Computed values

r2SCAN run on SrLaScSiO6 (R3), interstitial H finished: single-atom hydrogen binding energy in the host = -3.22 eV, V(host + one H atom) − V(host) = 4.8 Å^3, total magnetic moment of the cell with one extra H atom relative to the pristine cell = 1 μ_B